Formula  System  Theory  d_Ti–O (newly formed bond, final state) [Å]
hydroxylated m-ZrO$_{2}$(001) with 7.5 bridging OH per nm²  reaction O-Ti(NMe2)3* + H2O → O-Ti(NMe2)2(OH)* + HNMe2 (co-reactant's ligand exchange; following O-H* + Ti(NMe2)4 → O-Ti(NMe2)3* + HNMe2; the grafted Ti is bonded to two O and one OH of the surface), calculated in a cell of 1.07 square nanometers  r2SCAN+rVV10  1.84